Calculated properties

crystal, symmetry, system, functional, result, measured
K3NaTe2O6, P-3, "(0001) biaxial strain, ε = -1.2%", r2SCAN+D4, average volume per atom 17.6 Å^3/atom, -
wurtzite LiF, -, -, DFT-PBE, crystallographic density Dx 2.086 g/cm³; average nearest-neighbor distance ⟨dNN⟩ 1.885 angstrom; cell parameter a 3.122 angstrom; cell length c 4.893 angstrom; mean F-site bond distance (CN = 4) 1.887 angstrom, "LiF (Fm-3m): density = 2.64 g/cm³ (single crystal, 295.4 K)"